crystal & symmetry & system & method & theoretical energy band gap [eV] \\
\hline
monoclinic Ga$_{4}$SiO$_{8}$(001) & C2/m & t$_{film}$ = 7.5 Å & HISS & 3.71 \\